PdRb6Ge4Cl24 (space group C2/m)
functional: r²SCAN
mass density: 2.71 g/cm³
formation energy with respect to competing phases: 17 meV/atom
cohesive energy of the solid: 3.04 eV per atom